{"compound": "Cd2Hg8S5Se5", "space_group": "Cm, monoclinic", "method": "hybrid DFT (HSE06)", "calculated largest Eg near the Fermi energy [eV]": 0.377, "calculated energy separation between the highest filled and lowest empty states [eV]": 0.377}
{"compound": "Ba4MgAgSn4", "space_group": "Cm, monoclinic", "method": "OFR2", "remark": "doubtful: it includes the strain energy of another functional's geometry", "formation enthalpy [eV per atom]": -0.7}
{"compound": "La4RhO7", "space_group": "C2/m", "system": "neutral H interstitial, 36-atom cell", "method": "optPBE-vdW", "density of states N(E) averaged over approximately EF ± 0.4 eV [states/eV per atom]": 0.190}
{"compound": "VAgGa", "space_group": "P4/nmm, tetragonal", "system": "Ta-for-vanadium substitution, 1 in 8", "method": "r²SCAN+rVV10", "density of states N(E) averaged over approximately EF ± 0.4 eV [states/eV per atom]": 0.451}
{"compound": "(100)-oriented Nb2Ir2In surface", "space_group": "P4/mbm, tetragonal", "system": "3.8 Å film", "method": "PET-OMat-S (machine-learned potential)", "surface formation energy [J/m2]": 1.8}
{"compound": "K4AuCuAs2", "space_group": "C2/m, monoclinic", "system": "neutral native Cu interstitial, 32-atom cell", "method": "DFT (PBEsol)", "calculated largest Eg near the Fermi energy [eV]": 0.724, "calculated energy separation between the highest filled and lowest empty states [eV]": 0.000}
{"compound": "(10-10)-oriented FeCo3Ni8 surface", "space_group": "P-31m, trigonal", "system": "3.7 Å film", "method": "hybrid DFT (HSE06)", "remark": "doubtful: the cells may be in different spin or electronic states, so their differences needn't come from the stated change", "density of states N(E) averaged over approximately EF ± 0.2 eV [states/eV per atom]": 0.219, "DOS spin polarization near EF [%]": 9.68, "maximum atom-resolved spin moment [μ_B]": 3.316}
{"compound": "(001)-oriented Sr2Ga3 surface", "space_group": "Cmcm, orthorhombic", "system": "10.8 Å film", "method": "hybrid DFT (HSE06)", "density of states N(E) averaged over approximately EF ± 0.2 eV [states/eV per atom]": 0.414}
{"compound": "PtSeTe", "space_group": "P21/m, monoclinic", "method": "DFT (PBEsol)", "density of states N(E) averaged over approximately EF ± 0.4 eV [states/eV per atom]": 0.355}
{"compound": "Mg8Au3Sn2", "space_group": "Cmmm, orthorhombic", "method": "mBEEF", "remark": "doubtful: it includes the strain energy of another functional's geometry", "formation enthalpy [eV per atom]": -0.4}
{"compound": "LaPd2ZnHg", "space_group": "F222, orthorhombic", "method": "DFT (r2SCAN)", "polycrystalline shear wave velocity [km s⁻¹]": 1.232, "Debye temperature (elastic) [K]": 151.2}
{"compound": "Ta3Sn", "space_group": "Pm-3n", "system": "Si substituting for Sn, 1 in 8", "method": "optB88-vdW", "density of states N(E) averaged over approximately EF ± 0.4 eV [states/eV per atom]": 0.962}
{"compound": "(001)-oriented Ti8C2N surface", "space_group": "C2/m, monoclinic", "system": "9.0 Å film", "method": "DFT (PBEsol)", "density of states N(E) averaged over approximately EF ± 0.2 eV [states/eV per atom]": 1.233}
{"compound": "Cu2HgSiSe2Te2", "space_group": "C2, monoclinic", "system": "As-for-Se substitution, 1 in 8", "method": "DFT (r2SCAN)", "calculated largest Eg near the Fermi energy [eV]": 0.221, "calculated energy separation between the highest filled and lowest empty states [eV]": 0.000}
{"compound": "(010)-oriented PtPdIn surface", "space_group": "C2/m, monoclinic", "system": "6.2 Å film", "method": "DFT (PBEsol)", "workfunction [eV]": 4.7}
{"compound": "Ni2CuAl2", "space_group": "R3m, rhombohedral", "method": "PET-OMat-S (machine-learned potential)", "elastic stiffness constant C44 [GPa]": 56.24, "Poisson's ratio νH in the Hill approximation": 0.322, "polycrystalline longitudinal elastic wave velocity vl [km s⁻¹]": 5.736, "polycrystalline shear wave velocity [km s⁻¹]": 2.938, "Debye temperature (elastic) [K]": 422.5}
{"compound": "In4PAs2Sb", "space_group": "P-4m2, tetragonal", "system": "Se-for-P substitution, 1 in 4", "method": "PET-OMAD-S (machine-learned potential)", "substitution energy [eV]": -0.6}
{"compound": "Sr6NbO8", "space_group": "I4/mmm, tetragonal", "system": "S-for-O substitution (6-fold site), 1 in 16", "method": "r²SCAN+D3(BJ)", "substitution energy [eV]": 3.2}
{"compound": "HfTa5Ag2", "space_group": "P-4m2, tetragonal", "method": "PET-OMAD-S (machine-learned potential)", "polycrystalline shear wave velocity [km s⁻¹]": 1.915, "Debye temperature (elastic) [K]": 245.8}
{"compound": "Ca2ZnGa4Al3", "space_group": "C222, orthorhombic", "system": "Sn-for-Ga substitution (site 2 of 3), 1 in 12", "method": "DFT (r2SCAN)", "unit cell dimension a [Å]": 6.100, "lattice parameter b [Å]": 6.066, "cell length c [Å]": 10.90, "avg. dopant–NN distance (4 neighbors) [Å]": 2.724, "relative variation of the volume per atom [%]": 2.235}
{"compound": "Sr5Ag3", "space_group": "Fmmm, orthorhombic", "system": "neutral missing Sr atom (4-fold site), 32-atom cell", "method": "hybrid DFT (HSE06)", "density of states N(E) averaged over approximately EF ± 0.4 eV [states/eV per atom]": 0.604}
{"compound": "Zr3Zn3N", "space_group": "Fd-3m, cubic", "system": "Sb-for-Zn substitution (12-fold site), 1 in 12", "method": "DFT (r2SCAN)", "density of states N(E) averaged over approximately EF ± 0.4 eV [states/eV per atom]": 0.583}
{"compound": "ZrPd9Sb2", "space_group": "P4/mmm", "system": "neutral Pd vacancy (site 1 of 4), 24-atom cell", "method": "SOGGA11", "density of states N(E) averaged over approximately EF ± 0.4 eV [states/eV per atom]": 0.502}
{"compound": "W3VS7Te", "space_group": "P3m1, trigonal", "system": "Ga-for-W substitution (site 1 of 3), 1 in 12", "method": "rVV10", "unit cell dimension a [Å]": 3.283, "cell length c [Å]": 25.08, "avg. dopant–NN distance (6 neighbors) [Å]": 2.482, "relative variation of the volume per atom [%]": 0.862}
{"compound": "In2Sb4Te9", "space_group": "Cm, monoclinic", "system": "free-standing 2D crystal, 2 layers", "method": "vdW-DF", "remark": "doubtful", "electron effective mass m* [m_0]": 0.36}
{"compound": "BaCu2InS4", "space_group": "I-42m, tetragonal", "method": "DFT (r2SCAN)", "formation enthalpy [eV per atom]": -0.9}
{"compound": "Hf4ZrSSe9", "space_group": "P3m1, trigonal", "system": "neutral Zr-on-Hf antisite (site 4 of 4), 45-atom cell", "method": "rev-vdW-DF2", "calculated largest Eg near the Fermi energy [eV]": 0.381, "calculated energy separation between the highest filled and lowest empty states [eV]": 0.381}
{"compound": "RbO2", "space_group": "C2/c", "system": "(010) surface, 4.5 Å film", "method": "PET-OMAD-S (machine-learned potential)", "surface formation energy [J/m2]": 0.2}
{"compound": "ordered CsCl0.75Br0.25", "space_group": "I4/mmm, tetragonal", "system": "neutral Cl-on-Br antisite, 32-atom cell, from the pure elements", "method": "DFT (PBEsol)", "ΔEf [eV]": -0.3}
{"compound": "Zr5BSn3", "space_group": "P63/mcm, hexagonal", "system": "neutral missing Zr atom (17-fold site), 36-atom cell, from the pure elements", "method": "r²SCAN-L", "remark": "doubtful: it includes the strain energy of another functional's geometry", "ΔEf [eV]": 4.2}
{"compound": "cadmium bromide", "space_group": "R-3m, rhombohedral", "system": "free-standing 2D crystal, 3 layers", "method": "r²SCAN+rVV10", "electron effective mass m* [m_0]": 0.30}
{"compound": "Fe2CoNi4", "space_group": "I4/mmm, tetragonal", "method": "DFT (PBEsol)", "remark": "doubtful: a reported test of magnetic order or of stability may not show what is said of it", "magnetic moment [μB per atom]": 1.3}